compound & space group & theory & result \\
\hline
TiNb5Mn6 & Immm & DFT-r2SCAN & minimum niobium–manganese bond distance d$_{min}$ 2.60 Å; minimum titanium–manganese bond distance d$_{min}$ 2.63 Å \\
tetragonal TmCu₂Si₂ & I4/mmm & DFT-r2SCAN & smallest silicon–silicon separation d$_{min}$ 2.32 Å; minimum copper–silicon bond distance d$_{min}$ 2.36 Å; minimum thulium–silicon bond distance d$_{min}$ 3.00 Å \\
WNi9Ga2 & P4/mmm & DFT-r2SCAN & minimum nickel–gallium bond distance d$_{min}$ 2.47 Å; smallest nickel–nickel separation d$_{min}$ 2.50 Å; minimum tungsten–nickel bond distance d$_{min}$ 2.50 Å \\
PdSrSb & P6$_3$/mmc, no. 194 & r2SCAN+rVV10 & minimum palladium–antimony bond distance d$_{min}$ 2.61 Å; minimum strontium–palladium bond distance d$_{min}$ 3.47 Å \\
Ca2Pd6As & R-3m & DFT-r2SCAN & minimum palladium–arsenic bond distance d$_{min}$ 2.42 Å; minimum calcium–palladium bond distance d$_{min}$ 2.96 Å \\
NBrCl & P$\bar{1}$, no. 2 & r2SCAN+rVV10 & smallest nitrogen–nitrogen separation d$_{min}$ 1.09 Å; minimum bromine–chlorine bond distance d$_{min}$ 2.40 Å \\
C2H7K2NO13V2 & P-1 & r2SCAN+U+rVV10 & minimum potassium–oxygen bond distance d$_{min}$ 2.65 Å \\
GaMgY$_3$ & Cmcm, no. 63 & DFT-r2SCAN & minimum yttrium–gallium bond distance d$_{min}$ 3.13 Å; minimum yttrium–magnesium bond distance d$_{min}$ 3.16 Å \\
Na$_2$CrO$_4$·4H$_2$O & P2$_1$/c, no. 14 & DFT-r2SCAN & minimum oxygen–hydrogen bond distance d$_{min}$ 0.97 Å; minimum chromium–oxygen bond distance d$_{min}$ 1.63 Å; minimum sodium–oxygen bond distance d$_{min}$ 2.31 Å \\
ZnHf$_3$O & Cmcm, no. 63 & DFT-r2SCAN & minimum hafnium–oxygen bond distance d$_{min}$ 2.25 Å; minimum hafnium–zinc bond distance d$_{min}$ 2.75 Å \\
MnCmTeO6 & C2/c & r2SCAN+U & minimum tellurium–oxygen bond distance d$_{min}$ 1.89 Å; minimum manganese–oxygen bond distance d$_{min}$ 1.94 Å; nearest-neighbour distance d(Cm–O) 2.35 Å \\
Au$_4$AgTa & P4/mmm, no. 123 & DFT-r2SCAN & minimum tantalum–gold bond distance d$_{min}$ 2.85 Å; minimum silver–gold bond distance d$_{min}$ 2.90 Å \\
KMnPu2Se4 & Cmcm & r2SCAN+rVV10 & minimum manganese–selenium bond distance d$_{min}$ 2.48 Å; minimum plutonium–selenium bond distance d$_{min}$ 2.90 Å; minimum potassium–selenium bond distance d$_{min}$ 3.27 Å \\
AlCoSc & Pnma, no. 62 & DFT-r2SCAN & minimum cobalt–aluminum bond distance d$_{min}$ 2.37 Å; minimum scandium–cobalt bond distance d$_{min}$ 2.64 Å \\
Al$_3$Fe$_4$Nb & P4/mmm, no. 123 & DFT-r2SCAN & minimum iron–aluminum bond distance d$_{min}$ 2.54 Å; minimum niobium–iron bond distance d$_{min}$ 2.59 Å \\
Sc6ZrIn & P4/mmm & DFT-r2SCAN & minimum scandium–indium bond distance d$_{min}$ 3.22 Å; smallest scandium–scandium separation d$_{min}$ 3.22 Å; minimum scandium–zirconium bond distance d$_{min}$ 3.22 Å \\
Ge$_{11}$Si$_{18}$P$_3$ & P1, no. 1 & DFT-r2SCAN & minimum silicon–phosphorus bond distance d$_{min}$ 2.24 Å; minimum germanium–phosphorus bond distance d$_{min}$ 2.33 Å; smallest silicon–silicon separation d$_{min}$ 2.33 Å; minimum germanium–silicon bond distance d$_{min}$ 2.37 Å \\
Co$_2$MoB$_4$ & Immm, no. 71 & DFT-r2SCAN & smallest boron–boron separation d$_{min}$ 1.78 Å; minimum cobalt–boron bond distance d$_{min}$ 2.00 Å; minimum molybdenum–boron bond distance d$_{min}$ 2.33 Å \\
CoFeRbP$_2$ & I$\bar{4}$m2, no. 119 & DFT-r2SCAN & minimum cobalt–phosphorus bond distance d$_{min}$ 2.21 Å; minimum iron–phosphorus bond distance d$_{min}$ 2.21 Å; minimum rubidium–phosphorus bond distance d$_{min}$ 3.49 Å \\
Sn$_5$In$_7$Ba & Imm2, no. 44 & DFT-r2SCAN & smallest indium–indium separation d$_{min}$ 3.03 Å; minimum indium–tin bond distance d$_{min}$ 3.10 Å; minimum barium–indium bond distance d$_{min}$ 3.68 Å \\
TiAg$_2$Te$_3$ & C2/m, no. 12 & r2SCAN+rVV10 & minimum titanium–tellurium bond distance d$_{min}$ 2.67 Å; minimum silver–tellurium bond distance d$_{min}$ 2.73 Å \\
CuHf$_2$N & Cmcm, no. 63 & DFT-r2SCAN & minimum hafnium–nitrogen bond distance d$_{min}$ 2.21 Å; smallest copper–copper separation d$_{min}$ 2.56 Å \\
Sn$_2$In$_3$CoSc$_3$ & P$\bar{6}$2m, no. 189 & DFT-r2SCAN & minimum cobalt–indium bond distance d$_{min}$ 2.70 Å; minimum scandium–cobalt bond distance d$_{min}$ 2.77 Å; minimum indium–tin bond distance d$_{min}$ 2.88 Å \\
Tl3PmEr2Se6 & C2/m & r2SCAN+rVV10 & minimum erbium–selenium bond distance d$_{min}$ 2.84 Å; minimum promethium–selenium bond distance d$_{min}$ 2.92 Å; minimum thallium–selenium bond distance d$_{min}$ 3.25 Å \\